DFT results

Calculations on Ca on Hf's site in monoclinic HfO2 [P21/c] (net spin 1 μB at charge -1 and 0 μB at charge -2) with DFT-r2SCAN (remark: one charge is never the lowest (negative U); such values missed their lab check) yield an effective phonon energy ħΩ in charge state -1, along the -1/-2 configuration coordinate of 21 meV, a reorganization energy in charge state -2, from the optimized geometry of charge state -1 of 0.39 eV, a Huang–Rhys S of the final charge state -2 after a vertical transition at the geometry of charge state -1 of 6.7, an effective phonon energy ħΩ in charge state -2, along the -1/-2 configuration coordinate of 31 meV and a PL band width W(0 K) for electron capture by the -1 state of 0.40 eV.
Calculations on Zn on the In site in monoclinic IGZO (InGaZnO4) [No. 10] (cation-ordered structure, In site coordinated by 6 O, average distance 2.19 Å, total magnetic moment 2 μB for q = +1 and 1 μB for q = 0) with DD-r²SCAN (remark: such values missed their lab check) yield an effective phonon energy ħΩ in charge state +1, along the +1/0 configuration coordinate of 18 meV, a reorganization energy in charge state 0, from the optimized geometry of charge state +1 of 1.45 eV, a Huang–Rhys S of the final charge state 0 after a vertical transition at the geometry of charge state +1 of 49, an effective phonon energy ħΩ in charge state 0, along the +1/0 configuration coordinate of 26 meV and a PL band width W(0 K) for electron capture by the +1 state of 0.47 eV.